{"compound": "BiMn2InO6", "space_group": "R3, rhombohedral", "method": "GGA-PBE", "remark": "doubtful", "avg. NN distance at the In site (3 neighbors) [Å]": 2.187}
{"compound": "In3AlB2N6", "space_group": "Cm", "method": "r²SCAN", "avg. NN distance at the In site (3 neighbors) [Å]": 2.175}